DFT results

ordered CGe0.5Si0.5 (#160), -3% isotropic strain within the (0001) plane | r2SCAN+rVV10 | strain normal to the (0001) plane 0.369 %
MnN2Se2 (P-3m1), -1.5% biaxial strain in the (0001) plane | r2SCAN+rVV10 | strain normal to the (0001) plane 0.600 %
ordered WVS0.5Te3.5 (#156), +1% isotropic strain within the (0001) plane | r2SCAN+rVV10 | strain normal to the (0001) plane -0.469 %
Cd2Zn5Te7 (#160), +1% isotropic strain within the (0001) plane | r2SCAN meta-GGA | strain normal to the (0001) plane -0.614 %
CuAgIrBr6 (#146), -1.2% isotropic strain within the (0001) plane | r2SCAN+D3(BJ) | strain normal to the (0001) plane 1.133 %
V4TiC5 (R-3m), -1% biaxial strain in the (0001) plane | r2SCAN meta-GGA | strain normal to the (0001) plane 0.558 %
Ta2GaSe2 (R-3m), +0.75% biaxial strain in the (0001) plane | r2SCAN+D3(BJ) | strain normal to the (0001) plane -0.698 %
Fe3Ni5 (#166), -0.8% isotropic strain within the (0001) plane | GGA-PBEsol | strain normal to the (0001) plane 0.409 %
Zr4HfSiN2 (P-6m2), +1.2% biaxial strain in the (0001) plane | r2SCAN meta-GGA | strain normal to the (0001) plane -0.805 %
ScHfTaO6 (#163), -0.75% isotropic strain within the (0001) plane | HSE06 hybrid DFT | strain normal to the (0001) plane 0.827 %
AgSnGaF6 (#143), +0.75% isotropic strain within the (0001) plane | r2SCAN+rVV10 | strain normal to the (0001) plane -0.655 %
Ag3Ru4 (R-3m), -2% biaxial strain in the (0001) plane | r2SCAN meta-GGA | strain normal to the (0001) plane 1.369 %
BaLaPd2P2 (#164), -1.2% isotropic strain within the (0001) plane | r2SCAN meta-GGA | strain normal to the (0001) plane 0.814 %
La2PdCuO6 (#148), +2% isotropic strain within the (0001) plane | r2SCAN meta-GGA | strain normal to the (0001) plane -1.960 %
Pb3CdTe4 (#166), +2.4% isotropic strain within the (0001) plane | HSE06 hybrid DFT | strain normal to the (0001) plane -2.513 %
InSc2Al4N7 (#160), +2% isotropic strain within the (0001) plane | r2SCAN meta-GGA | strain normal to the (0001) plane -0.962 %
Y2Ga2Se (#166), -3% isotropic strain within the (0001) plane | r2SCAN meta-GGA | strain normal to the (0001) plane 2.329 %
Fe3AlN4 (#160), -1.2% isotropic strain within the (0001) plane | GGA-PBEsol | strain normal to the (0001) plane 1.538 %
Y6WS12 (#148), -1.6% isotropic strain within the (0001) plane | HSE06 hybrid DFT | strain normal to the (0001) plane 1.775 %
Ga2AlN3 (#156), -1% isotropic strain within the (0001) plane | HSE06 hybrid DFT | strain normal to the (0001) plane 0.472 %
AuCuIn2Bi4 (#156), +0.5% isotropic strain within the (0001) plane | r2SCAN meta-GGA | strain normal to the (0001) plane -0.643 %
Mg4IrPtAl2 (#187), +1% isotropic strain within the (0001) plane | r2SCAN meta-GGA | strain normal to the (0001) plane -0.866 %
Mg4Ge3Se5Te2 (#160), -2% isotropic strain within the (0001) plane | HSE06 hybrid DFT | strain normal to the (0001) plane 1.461 %
ordered W0.5Mo0.5S0.5SeTe0.5 (#156), +1% isotropic strain within the (0001) plane | r2SCAN+D3(BJ) | strain normal to the (0001) plane -0.427 %